Calculated properties

We ran DFT (PBEsol) on trigonal manganese(II) perrhenate (P-3m1, trigonal) ((0001)-plane biaxial strain: +1.5%, cell clamped out of plane) (remark: not the ground state) and found that its net magnetic moment is 0.45 μB/atom.

When tetragonal Li2TeS4 (I-42m, tetragonal) is calculated with r2SCAN meta-GGA (remark: doubtful: it includes the strain energy of another functional's geometry), the formation energy is -0.51 eV/atom.